DFT results

According to DFT (PBEsol), Cu₂SrGeSe₄ [P3₂21] has an absorption edge at α = 10 μm⁻¹ of 1.456 eV, a reflectance (589 nm) of 31.23 %, a n at 589 nm of 3.059, a n at 193 nm of 1.883 and an optical extinction coefficient at a wavelength of 193 nm of 2.008.

Experiment gives unstrained GaSe (phase not stated) a refractive index of 2.6 (mid-infrared). According to DFT (LDA), 2H β-gallium selenide (uniaxial strain ε = +0.5% along [0001]) has an absorption edge at α = 10 μm⁻¹ of 2.650 eV, a reflectance (589 nm) of 29.07 %, a n at 589 nm of 3.334, an optical extinction coefficient at a wavelength of 589 nm of 0.131, a n at 193 nm of 2.147 and an optical extinction coefficient at a wavelength of 193 nm of 2.294.

At the DFT (PBEsol) level, Al₂GaIn₃Sb₅P [Cm] (keeping the In₃GaAl₂As₅P lattice) (remark: doubtful: this method may have relaxed the cell to another structure than the given one) shows an absorption edge at α = 10 μm⁻¹ of 1.859 eV, a reflectance (589 nm) of 45.71 %, a n at 589 nm of 4.977, an optical extinction coefficient at a wavelength of 589 nm of 0.973, a n at 193 nm of 0.899 and an optical extinction coefficient at a wavelength of 193 nm of 2.531.

According to hybrid DFT (HSE06), calcium hydride fluoride [F4̄3m] has an absorption edge at α = 10 μm⁻¹ of 6.567 eV, a reflectance (589 nm) of 5.342 %, a n at 589 nm of 1.601, an optical extinction coefficient at a wavelength of 589 nm of 0.000, a n at 193 nm of 2.186 and an optical extinction coefficient at a wavelength of 193 nm of 0.009.

At the DFT (r2SCAN) level, Ag2ReCl6 [Fm-3m] shows an absorption edge at α = 10 μm⁻¹ of 2.853 eV, a reflectance (589 nm) of 17.38 %, a n at 589 nm of 2.429, an optical extinction coefficient at a wavelength of 589 nm of 0.038, a n at 193 nm of 2.080 and an optical extinction coefficient at a wavelength of 193 nm of 1.023.

According to SCAN+rVV10, SnAl₂MgO₆ [P3̄m1] (under an applied pressure of 6 GPa) has an absorption edge at α = 10 μm⁻¹ of 5.512 eV, a reflectance (589 nm) of 9.160 %, a n at 589 nm of 1.858, an optical extinction coefficient at a wavelength of 589 nm of 0.115, a n at 193 nm of 1.996 and an optical extinction coefficient at a wavelength of 193 nm of 0.320.

According to DFT (PBEsol), Sn₂PbSrO₆ [I4̄2m] (+3% biaxial strain in (100), no Poisson relaxation) has an absorption edge at α = 10 μm⁻¹ of 2.820 eV, a reflectance (589 nm) of 21.92 %, a n at 589 nm of 2.741, an optical extinction coefficient at a wavelength of 589 nm of 0.214, a n at 193 nm of 1.990 and an optical extinction coefficient at a wavelength of 193 nm of 1.336.

According to revPBE0, NiN₄H₆O₄ [C2/m] has an absorption edge at α = 10 μm⁻¹ of 5.611 eV, a reflectance (589 nm) of 6.897 %, a n at 589 nm of 1.712, an optical extinction coefficient at a wavelength of 589 nm of 0.000, a n at 193 nm of 2.341 and an optical extinction coefficient at a wavelength of 193 nm of 0.877.

According to DFT (r2SCAN), CuLi₂SbS₄ [Pc] (+2% biaxial strain in (001), no Poisson relaxation) has an absorption edge at α = 10 μm⁻¹ of 1.653 eV, a reflectance (589 nm) of 20.02 %, a n at 589 nm of 2.116, an optical extinction coefficient at a wavelength of 589 nm of 0.934, a n at 193 nm of 2.159 and an optical extinction coefficient at a wavelength of 193 nm of 1.806.

At the TASK level, ordered Hf₀.₂₅Zr₀.₂₅Ti₀.₅O₂ [P4̄2m] shows an absorption edge at α = 10 μm⁻¹ of 3.608 eV, a reflectance (589 nm) of 17.32 %, a n at 589 nm of 2.425, an optical extinction coefficient at a wavelength of 589 nm of 0.000, a n at 193 nm of 2.385 and an optical extinction coefficient at a wavelength of 193 nm of 1.060.

According to GAM, barium metaniobate [Pmma] has an absorption edge at α = 10 μm⁻¹ of 2.754 eV, a reflectance (589 nm) of 21.30 %, a n at 589 nm of 2.714, an optical extinction coefficient at a wavelength of 589 nm of 0.000, a n at 193 nm of 1.933 and an optical extinction coefficient at a wavelength of 193 nm of 0.638.

According to hybrid DFT (HSE06), KBrI6 [R-3m] has an absorption edge at α = 10 μm⁻¹ of 2.315 eV, a reflectance (589 nm) of 27.66 %, a n at 589 nm of 3.217, a n at 193 nm of 2.073 and an optical extinction coefficient at a wavelength of 193 nm of 0.203.